Computed values

[ωB97M-V/SMD//B3LYP-D4 with no outer waters] aqueous [Pt(NH3)4]²⁺, square planar, singlet: Wiberg bond order of the Pt–NH3 bond = 0.43